DFT results

Na3YCl6 (R-3), (11-20) surface, 7.0 Å film; PET-MAD-S 1.6 (machine-learned potential); surface energy: 0.30 J/m²
monoclinic ZnCd$_3$Te$_4$ (Cm), (0 1 0) surface, d$_{slab}$ = 6.8 Å; r²SCAN; electron affinity: 3.32 eV
tetragonal WMoPb$_2$O$_8$ (I-4); GGA-PBE; hole mass (harmonic mean over directions): 1.353 m_e
TiWTaC3 (P3m1), (11-20) surface, 7.7 Å film; GGA-PBEsol; mean distance to the nearest neighbour: 2.081 Å; distance between the film's outermost nuclei: 6.364 Å; shortest distance between two atoms: 2.009 Å
orthorhombic NiCo$_3$Si$_8$ (Cmmm), Si$_{\mathrm{i}}^{0}$, supercell of 24 atoms; GGA-PBEsol; largest shift of a host atom: 1.923 Å
orthorhombic platinum monosilicide (Pnma), (0 0 1) surface, d$_{slab}$ = 12.0 Å; GGA-PBE; work function: 4.73 eV [experiment: PtSi (Pnma): work function = 5.4 eV (300 K)]
NaCdSb (Pnma), Ga substituting for Cd, 1 in 8; r2SCAN+rVV10; calculated gap between filled and empty levels: 0.000 eV
Ti (Fm-3m), neutral H interstitial, 36-atom cell; WC; density of states within about 0.4 eV of the Fermi level: 1.587 states/eV per atom